Calculated properties

At the PBEsol level, the band of the rock of CH3 bonded to C (mixed with the C-C stretch of CH2 bonded to C and Si; wag of CH2 bonded to C and Si; the higher in wavenumber of 2 such; one mode per cell) at the reacting site after the step O-H* + Si(nPr)Cl3 → O-Si(nPr)Cl2* + HCl on SiO2 (amorphous, surface OH: 4.1 nm⁻²) (1.5 nm² cell) (remark: such values missed their lab check in r2SCAN+rVV10; one small patch, and a learned potential made the glass; the product may have lower forms) shows a harmonic wavenumber of 1056 cm-1.
According to HSE06 at r2SCAN's lattice, C at an interstitial site (C_i) in m-HfO2 (charge +1, C1 symmetry, local vibrational mode: the 2nd highest of 2, an asymmetric O-C-O stretch) (remark: its lab check passed, but had no case like this) has a harmonic wavenumber of 946 cm-1.